Within r2SCAN+rVV10, the etch step (*O)2SiF2 + HF(g) → (*O)SiF3 + *OH (HF breaking the Si-O back bond; once the site has reacted with 1 HF) on amorphous SiO2 surface with 1.4 free OH/nm² (at the Si atom initially bonded to two F (1.58, 1.58 Å) and two O (1.59, 1.60 Å), 1.60 Å bond cleaved, 1.45 nm² surface cell) (remark: one patch of a glass that a learned potential made; one site of one small amorphous model; the surface is metastable, as it has a lower form) is found to have an interatomic distance between the newly bonded Si and F atoms in the product of 1.57 angstrom and an interatomic distance between the newly bonded O and H atoms in the product of 0.96 angstrom. Within r2SCAN+rVV10, the etch step (*Si)2(*SiH)Si(OH) + HF(g) → (*Si)(*SiH)SiF(OH) + *SiH (HF breaking the Si-Si back bond) on H-Si(100) surface (2×1, 1 H on each dimer atom) (supercell cross-section 1.18 nm²) is found to have an interatomic distance between the newly bonded Si and F atoms in the product of 1.61 angstrom and an interatomic distance between the newly bonded Si and H atoms in the product of 1.49 angstrom. Within r2SCAN+rVV10, the etch step (*N)3Si(NH2) + HF(g) → (*N)3SiF + NH3(g) (HF replacing NH2) on β-Si3N4(10-10) with 4.5 NH2 and 4.5 NH per nm² (1.32 nm² cell) is found to have an interatomic distance between the newly bonded Si and F atoms in the product of 1.62 angstrom.